Relaxed structures from a DFT study of cyclo[C(CH3)CH2CH2CH2CH2] adsorbed on Sc/Si-terminated ScSi(010) (axes c < a < b)

They can include metastable forms and reference structures, such as a clean host or a free molecule. Learned potentials proposed many of the starting structures, and made any amorphous part.

A slab (C6H11Sc32Si32), relaxed in rev-vdW-DF2 with the first 32 atoms held:
81
Lattice="10.8048 0 0 -0.896 10.7675 0 0 0 25" pbc="T T F"
Sc 0.619 0.673 6
Sc 6.022 0.673 6
Sc 3.096 3.365 6
Sc 8.499 3.365 6
Sc 0.171 6.057 6
Sc 5.574 6.057 6
Sc 2.648 8.749 6
Sc 8.051 8.749 6
Si 3.321 0.673 6.562
Si 8.723 0.673 6.562
Si 0.395 3.365 6.562
Si 5.798 3.365 6.562
Si 2.873 6.057 6.562
Si 8.275 6.057 6.562
Si -0.053 8.749 6.562
Si 5.35 8.749 6.562
Si 4.559 2.019 8.182
Si 9.961 2.019 8.182
Si 1.634 4.711 8.182
Si 7.036 4.711 8.182
Si 4.111 7.403 8.182
Si 9.514 7.403 8.182
Si 1.186 10.095 8.182
Si 6.588 10.095 8.182
Sc 1.858 2.019 8.744
Sc 7.26 2.019 8.744
Sc 4.335 4.711 8.744
Sc 9.738 4.711 8.744
Sc 1.41 7.403 8.744
Sc 6.812 7.403 8.744
Sc 3.887 10.095 8.744
Sc 9.289 10.095 8.744
Sc 4.559 2.02 10.936
Sc 9.958 2.015 10.949
Sc 7.019 4.724 10.926
Sc 4.111 7.402 10.936
Sc 9.514 7.403 10.936
Sc 1.2 10.079 10.926
Sc 1.619 4.694 10.957
Sc 6.605 10.113 10.957
Si 1.86 2.014 11.492
Si 7.256 2.022 11.498
Si 4.312 4.708 11.502
Si 9.732 4.713 11.492
Si 1.41 7.38 11.502
Si 6.812 7.424 11.501
Si 3.908 10.097 11.502
Si 9.293 10.091 11.498
Si 0.68 0.624 13.067
Si 8.445 3.421 13.068
Si 6.057 0.681 13.17
Si 3.055 3.351 13.178
Si 0.161 6.015 13.178
Si 5.558 6.07 13.161
Si 2.663 8.734 13.161
Si 8.056 8.785 13.169
Sc 3.346 0.659 13.564
Sc 5.77 3.378 13.564
Sc 2.861 6.045 13.59
Sc 8.259 6.081 13.563
Sc -0.037 8.723 13.563
Sc 5.359 8.759 13.593
Sc 0.254 3.212 13.724
Sc 8.864 0.826 13.797
H 7.642 1.538 15.633
H 8.778 10.432 15.627
C 9.831 1.873 15.68
H 1.05 2.721 15.863
H -0.285 3.959 15.863
H 0.425 0.25 16.207
C 10.154 0.48 16.239
C 8.418 2.083 16.242
C -0.001 2.926 16.189
H 8.102 3.137 16.213
H 0.069 3.002 17.291
C 9.54 0.411 17.659
C 8.406 1.467 17.663
H 7.427 1.031 17.912
H 8.28 10.168 17.898
H 10.306 0.656 18.41
H 8.605 2.25 18.41

A slab (C6H11Sc32Si32), relaxed in rev-vdW-DF2 with the first 32 atoms held:
81
Lattice="10.8048 0 0 -0.896 10.7675 0 0 0 25" pbc="T T F"
Sc 0.619 0.673 6
Sc 6.022 0.673 6
Sc 3.096 3.365 6
Sc 8.499 3.365 6
Sc 0.171 6.057 6
Sc 5.574 6.057 6
Sc 2.648 8.749 6
Sc 8.051 8.749 6
Si 3.321 0.673 6.562
Si 8.723 0.673 6.562
Si 0.395 3.365 6.562
Si 5.798 3.365 6.562
Si 2.873 6.057 6.562
Si 8.275 6.057 6.562
Si -0.053 8.749 6.562
Si 5.35 8.749 6.562
Si 4.559 2.019 8.182
Si 9.961 2.019 8.182
Si 1.634 4.711 8.182
Si 7.036 4.711 8.182
Si 4.111 7.403 8.182
Si 9.514 7.403 8.182
Si 1.186 10.095 8.182
Si 6.588 10.095 8.182
Sc 1.858 2.019 8.744
Sc 7.26 2.019 8.744
Sc 4.335 4.711 8.744
Sc 9.738 4.711 8.744
Sc 1.41 7.403 8.744
Sc 6.812 7.403 8.744
Sc 3.887 10.095 8.744
Sc 9.289 10.095 8.744
Sc 9.976 2.003 10.93
Sc 1.634 4.71 10.938
Sc 7.034 4.709 10.945
Sc 4.095 7.415 10.923
Sc 1.185 10.094 10.936
Sc 6.59 10.096 10.935
Sc 4.575 2.035 10.956
Sc 9.5 7.386 10.956
Si 1.879 2.021 11.502
Si 7.265 2.017 11.502
Si 4.331 4.714 11.495
Si 9.74 4.706 11.497
Si 1.389 7.4 11.503
Si 6.806 7.406 11.488
Si 3.888 10.114 11.5
Si 9.289 10.071 11.502
Si 8.557 3.317 13.08
Si 5.523 6.11 13.062
Si 0.634 0.658 13.161
Si 6.027 0.7 13.167
Si 3.141 3.377 13.174
Si 0.135 6.044 13.176
Si 8.041 8.704 13.177
Si 2.634 8.761 13.159
Sc 8.739 0.643 13.565
Sc 3.331 0.682 13.59
Sc 0.426 3.35 13.566
Sc 2.852 6.071 13.567
Sc -0.063 8.735 13.59
Sc 5.335 8.766 13.564
Sc 8.134 5.914 13.719
Sc 5.938 3.507 13.774
H 6.641 2.378 15.498
H 8.95 5.133 15.714
C 6.79 4.628 15.762
H 4.85 5.74 15.813
H 7.836 6.566 15.901
C 7.983 5.485 16.157
C 6.94 3.172 16.254
H 4.214 3.408 16.257
H 7.987 2.908 16.472
C 5.509 5.147 16.477
C 4.812 3.904 17.048
H 8.171 5.508 17.25
H 5.788 5.824 17.311
C 5.985 3.007 17.447
H 5.702 1.959 17.633
H 4.123 4.133 17.875
H 6.461 3.396 18.363

A slab (C6H11Sc32Si32), relaxed in rev-vdW-DF2 with the first 32 atoms held:
81
Lattice="10.8048 0 0 -0.896 10.7675 0 0 0 25" pbc="T T F"
Sc 0.619 0.673 6
Sc 6.022 0.673 6
Sc 3.096 3.365 6
Sc 8.499 3.365 6
Sc 0.171 6.057 6
Sc 5.574 6.057 6
Sc 2.648 8.749 6
Sc 8.051 8.749 6
Si 3.321 0.673 6.562
Si 8.723 0.673 6.562
Si 0.395 3.365 6.562
Si 5.798 3.365 6.562
Si 2.873 6.057 6.562
Si 8.275 6.057 6.562
Si -0.053 8.749 6.562
Si 5.35 8.749 6.562
Si 4.559 2.019 8.182
Si 9.961 2.019 8.182
Si 1.634 4.711 8.182
Si 7.036 4.711 8.182
Si 4.111 7.403 8.182
Si 9.514 7.403 8.182
Si 1.186 10.095 8.182
Si 6.588 10.095 8.182
Sc 1.858 2.019 8.744
Sc 7.26 2.019 8.744
Sc 4.335 4.711 8.744
Sc 9.738 4.711 8.744
Sc 1.41 7.403 8.744
Sc 6.812 7.403 8.744
Sc 3.887 10.095 8.744
Sc 9.289 10.095 8.744
Sc 4.562 2.021 10.945
Sc 9.963 2.019 10.939
Sc 1.62 4.727 10.93
Sc 4.11 7.401 10.935
Sc 9.515 7.403 10.935
Sc 6.606 10.082 10.922
Sc 7.021 4.695 10.956
Sc 1.2 10.112 10.956
Si 1.856 2.024 11.497
Si 7.265 2.016 11.495
Si 4.331 4.712 11.502
Si 9.718 4.708 11.502
Si 1.411 7.426 11.501
Si 6.812 7.383 11.5
Si 3.894 10.091 11.488
Si 9.311 10.098 11.503
Si 6.074 0.62 13.06
Si 3.041 3.413 13.081
Si 0.657 0.686 13.177
Si 8.456 3.353 13.175
Si 5.569 6.03 13.167
Si 0.157 6.072 13.162
Si 8.066 8.736 13.159
Si 2.659 8.793 13.177
Sc 8.743 0.659 13.568
Sc 0.366 3.38 13.566
Sc 8.265 6.048 13.59
Sc 2.857 6.087 13.565
Sc 5.365 8.731 13.563
Sc -0.041 8.762 13.589
Sc 3.463 0.815 13.72
Sc 5.661 3.222 13.773
H 4.974 4.35 15.509
H 2.657 1.599 15.719
H 6.759 0.986 15.807
C 4.818 2.099 15.764
H 3.768 0.163 15.899
C 3.624 1.244 16.159
H 7.399 3.314 16.268
C 4.672 3.553 16.261
C 6.1 1.575 16.474
H 3.624 3.818 16.479
C 6.799 2.813 17.055
H 5.822 0.892 17.303
H 3.438 1.216 17.252
C 5.625 3.71 17.456
H 5.91 4.756 17.649
H 7.484 2.578 17.883
H 5.147 3.316 18.369

A slab (C6H11Sc32Si32), relaxed in rev-vdW-DF2 with the first 32 atoms held:
81
Lattice="10.8048 0 0 -0.896 10.7675 0 0 0 25" pbc="T T F"
Sc 0.619 0.673 6
Sc 6.022 0.673 6
Sc 3.096 3.365 6
Sc 8.499 3.365 6
Sc 0.171 6.057 6
Sc 5.574 6.057 6
Sc 2.648 8.749 6
Sc 8.051 8.749 6
Si 3.321 0.673 6.562
Si 8.723 0.673 6.562
Si 0.395 3.365 6.562
Si 5.798 3.365 6.562
Si 2.873 6.057 6.562
Si 8.275 6.057 6.562
Si -0.053 8.749 6.562
Si 5.35 8.749 6.562
Si 4.559 2.019 8.182
Si 9.961 2.019 8.182
Si 1.634 4.711 8.182
Si 7.036 4.711 8.182
Si 4.111 7.403 8.182
Si 9.514 7.403 8.182
Si 1.186 10.095 8.182
Si 6.588 10.095 8.182
Sc 1.858 2.019 8.744
Sc 7.26 2.019 8.744
Sc 4.335 4.711 8.744
Sc 9.738 4.711 8.744
Sc 1.41 7.403 8.744
Sc 6.812 7.403 8.744
Sc 3.887 10.095 8.744
Sc 9.289 10.095 8.744
Sc 4.556 2.015 10.949
Sc 9.962 2.02 10.936
Sc 1.617 4.723 10.926
Sc 4.112 7.402 10.936
Sc 9.513 7.402 10.936
Sc 6.603 10.078 10.926
Sc 7.021 4.694 10.957
Sc 1.203 10.112 10.957
Si 1.854 2.022 11.498
Si 7.263 2.013 11.492
Si 4.33 4.712 11.492
Si 9.715 4.708 11.502
Si 1.41 7.423 11.501
Si 6.812 7.379 11.502
Si 3.891 10.09 11.498
Si 9.311 10.096 11.502
Si 6.083 0.623 13.067
Si 3.043 3.421 13.068
Si 0.655 0.681 13.169
Si 8.458 3.351 13.178
Si 5.564 6.013 13.178
Si 0.156 6.069 13.161
Si 8.066 8.734 13.161
Si 2.654 8.784 13.169
Sc 8.749 0.658 13.563
Sc 0.369 3.378 13.563
Sc 8.264 6.044 13.59
Sc 2.857 6.08 13.564
Sc 5.366 8.722 13.563
Sc -0.043 8.758 13.593
Sc 5.658 3.211 13.725
Sc 3.462 0.825 13.796
H 2.239 1.541 15.64
H 3.378 10.43 15.62
C 4.428 1.872 15.68
H 6.456 2.716 15.858
H 5.121 3.955 15.869
H 5.823 0.248 16.215
C 4.746 0.477 16.238
C 3.017 2.088 16.244
C 5.406 2.92 16.189
H 2.703 3.143 16.209
H 5.481 2.991 17.291
C 4.121 0.403 17.654
C 3.009 1.481 17.667
H 2.025 1.069 17.934
H 2.836 10.165 17.874
H 4.886 0.618 18.416
H 3.235 2.265 18.406

A slab (C6H11Sc32Si32), relaxed in rev-vdW-DF2 with the first 32 atoms held:
81
Lattice="10.8048 0 0 -0.896 10.7675 0 0 0 25" pbc="T T F"
Sc 0.619 0.673 6
Sc 6.022 0.673 6
Sc 3.096 3.365 6
Sc 8.499 3.365 6
Sc 0.171 6.057 6
Sc 5.574 6.057 6
Sc 2.648 8.749 6
Sc 8.051 8.749 6
Si 3.321 0.673 6.562
Si 8.723 0.673 6.562
Si 0.395 3.365 6.562
Si 5.798 3.365 6.562
Si 2.873 6.057 6.562
Si 8.275 6.057 6.562
Si -0.053 8.749 6.562
Si 5.35 8.749 6.562
Si 4.559 2.019 8.182
Si 9.961 2.019 8.182
Si 1.634 4.711 8.182
Si 7.036 4.711 8.182
Si 4.111 7.403 8.182
Si 9.514 7.403 8.182
Si 1.186 10.095 8.182
Si 6.588 10.095 8.182
Sc 1.858 2.019 8.744
Sc 7.26 2.019 8.744
Sc 4.335 4.711 8.744
Sc 9.738 4.711 8.744
Sc 1.41 7.403 8.744
Sc 6.812 7.403 8.744
Sc 3.887 10.095 8.744
Sc 9.289 10.095 8.744
Sc 4.559 2.02 10.936
Sc 9.963 2.021 10.939
Sc 1.653 4.695 10.931
Sc 4.111 7.401 10.937
Sc 9.514 7.405 10.945
Sc 6.574 10.11 10.92
Sc 7.055 4.727 10.959
Sc 1.172 10.076 10.957
Si 1.859 1.996 11.504
Si 7.262 2.041 11.502
Si 4.36 4.713 11.505
Si 9.743 4.71 11.498
Si 1.413 7.399 11.497
Si 6.807 7.406 11.486
Si 3.867 10.093 11.501
Si 9.287 10.101 11.489
Si 7.992 8.8 13.044
Si 0.231 6.004 13.07
Si 0.611 0.621 13.184
Si 6.008 0.687 13.159
Si 3.115 3.349 13.164
Si 8.51 3.402 13.176
Si 5.628 6.072 13.185
Si 2.615 8.737 13.169
Sc 3.312 0.658 13.593
Sc 8.707 0.693 13.564
Sc 0.413 3.333 13.564
Sc 5.813 3.377 13.592
Sc 2.909 6.043 13.564
Sc 5.327 8.764 13.561
Sc 8.432 6.22 13.753
Sc -0.202 8.585 13.769
H 9.186 5.277 15.514
H 0.962 7.932 15.508
C 9.511 7.516 15.738
H 0.964 5.654 16.122
H 7.581 8.511 16.074
H 8.958 9.62 16.067
C 9.062 6.129 16.251
C 0.162 7.67 16.261
C 8.638 8.605 16.372
H 8.002 6.121 16.566
C 0.553 6.325 16.901
H 0.214 8.48 17.011
C 10.023 5.763 17.397
H 8.688 8.578 17.482
H 10.054 4.684 17.615
H 1.309 6.429 17.693
H 9.709 6.283 18.318
